A Ru atom (in C5H5Ru; bonded to 5 C, and to 3 Ru of the surface) of the adsorbed product of the step RuCp2 → Ru(C5H5)* + C5H5* on bare Ru(0001) (coverage 0.99 per nm²) was studied in r²SCAN on r²SCAN+rVV10 geometries (remark: the product may have lower forms), where its net Bader charge of the ruthenium atom in the ground state equals 0.19 e, its Q_Bader of Ru (final state, incl. core-hole charge) equals -0.10 e and its Bader electrons gained by the adsorbate upon core-hole creation (overestimates the charge transfer) equals 1.18.

A surface Ru atom (bonded to 6 Al and 4 Ru, and to N of the adsorbate; 0.2 Å above the adsorbate-free surface's top heavy atom) beside intact adsorbed NF3 on bare RuAl(110) surface (coverage 1.00 per nm²) was studied in r²SCAN on r²SCAN+rVV10 geometries (remark: at best metastable, as a reacted form is lower), where its net Bader charge of the ruthenium atom in the ground state equals -1.46 e and its Q_Bader of Ru (final state, incl. core-hole charge) equals -1.35 e.